Computed values

With PBEsol+SOC, we obtain for PdMnO2 (space group R-3m) a total magnetic moment per atom of 0.77 μB/atom.

Calculations on CoCu2In2 (space group P3m1, No. 156) with WC (remark: doubtful) yield a total magnetic moment per atom of 0.09 μB/atom.

With r2SCAN, we obtain for TiFe5 (space group F-43m, No. 216) (5 GPa) (remark: doubtful) a total magnetic moment per atom of 1.92 μB/atom.

With r2SCAN, we obtain for RbReCl6 (space group R-3, No. 148) (under biaxial strain of -0.5% in the (10-10) plane) a total magnetic moment per atom of 0.25 μB/atom.

With optB86b-vdW+U, we obtain for Gd3ScC (space group Pm-3m) a total magnetic moment per atom of 4.67 μB/atom.

With r2SCAN, we obtain for Gd3As2Bi (space group P-3m1) a total magnetic moment per atom of 3.51 μB/atom.

With PBEsol+U, we obtain for In2MnSnS4 (space group I-42m, No. 121) a total magnetic moment per atom of 0.00 μB/atom.

With HSE06, we obtain for NiSnO2 (space group P6_3/mmc, No. 194) (remark: not the ground state) a total magnetic moment per atom of 0.50 μB/atom.

Calculations on L12 MnPt3 (space group Pm-3m) (-1% biaxial strain in the (111) plane) with r2SCAN yield a total magnetic moment per atom of 1.16 μB/atom. In experiments on unstrained MnPt3 (Cu3Au type, Pm-3m), the saturation moment per atom is 1.03 μB (77 K).

Calculations on Cu2CoI4 (space group I-42m, No. 121) with TASK yield a total magnetic moment per atom of 0.00 μB/atom.

With AM05, we obtain for Ni3In (space group P6_3/mmc, No. 194) a total magnetic moment per atom of 0.11 μB/atom.

Calculations on Sr2Cu2CoO2S2 (space group I4/mmm, No. 139) with PBEsol yield a total magnetic moment per atom of 0.21 μB/atom.